Calculated properties

When the reaction (MeCp)* → cyclo[C(CH2)CHCHCHCH]* + H* on Si-terminated HfSi(210) (axes b < c < a) is calculated with optB88-vdW//rev-vdW-DF2 (remark: the same calculation in rev-vdW-DF2 missed its lab check), the E<sub>a</sub> from the adsorbed reactant is 1.11 eV.

When CH<sub>3</sub>C(CH<sub>2</sub>)NC(CH<sub>3</sub>)NCH(CH<sub>2</sub>)CH<sub>2</sub>* → CH<sub>2</sub>CH(CH<sub>2</sub>)NC(CH<sub>3</sub>)NC(CH<sub>2</sub>)CH<sub>2</sub>* + H* on the Al-terminated NiAl(100) surface is calculated with optB88-vdW//rev-vdW-DF2 (remark: the same calculation in rev-vdW-DF2 missed its lab check), the E<sub>a</sub> from the adsorbed reactant is 0.69 eV.